Calculated properties

| formula | space group | case | method | electronic density of states near the Fermi level (within about 0.2 eV) [states/eV per atom] |
|---|---|---|---|---|
| Zr3MoAl2N2 | P3m1 | (11-20) surface, 6.4 Å film | r²SCAN | 0.577 |
| orthorhombic NiSi | #62 | - | PBEsol | 0.258 |